Calculated properties

We ran r2SCAN on Sc4HfRh5 (P4/mmm) and found that its states at the Fermi level is 0.50 per eV per atom.
When NdOI (P4/nmm) is calculated with r²SCAN+rVV10 shifted to the HSE06 gap, the refractive index at 589 nm (across c) is 2.23 and the refractive index at 589 nm (along c) is 2.11.
When RaPb2O2Te (P2_1/m) is calculated with HSE06, the calculated least direct gap is 2.36 eV, the calculated band gap with spin-orbit coupling is 1.96 eV and the calculated least direct gap with spin-orbit coupling is 2.17 eV.
When Ga2Al2Sn (I4/mmm) is calculated with r2SCAN, the states at Fermi level with spin-orbit coupling is 0.31 per eV per atom.